First-principles data

Task: estimate the r2SCAN on rescaled RPBE geometries result for Cl trapped at a vacancy in Fe (Im-3m) (ferromagnetic, vacancies in equilibrium, under 1 bar of Cl2, if no compound forms) (remark: not checked against measurements; this functional tends to overestimate metals' moments).
Answer: log₁₀ solubility of Cl (Cl/host atomic ratio) at 100 °C -24.1, log₁₀ solubility of Cl (Cl/host atomic ratio) at 400 °C -14.5 and log₁₀ solubility of Cl (Cl/host atomic ratio) at 800 °C -10.0

Task: estimate the r2SCAN+rVV10 on rescaled r2SCAN geometries result for Cl bound to a monovacancy in Ti (P6₃/mmc) (equilibrated vacancies, P_Cl₂ = 1 bar, provided no compound phase forms) (remark: not checked against measurements).
Answer: log₁₀ solubility of Cl (Cl/host atomic ratio) at 100 °C -9.9, log₁₀ solubility of Cl (Cl/host atomic ratio) at 400 °C -7.1 and log₁₀ solubility of Cl (Cl/host atomic ratio) at 800 °C -5.8

Task: estimate the RPBE on rescaled r2SCAN geometries result for Cl trapped at a vacancy in Nb (Im-3m) (vacancies in equilibrium, under 1 bar each of HCl and H2, if no compound forms) (remark: not checked against measurements).
Answer: log₁₀ solubility of Cl (Cl/host atomic ratio) at 100 °C -35.4, log₁₀ solubility of Cl (Cl/host atomic ratio) at 400 °C -21.3 and log₁₀ solubility of Cl (Cl/host atomic ratio) at 800 °C -14.7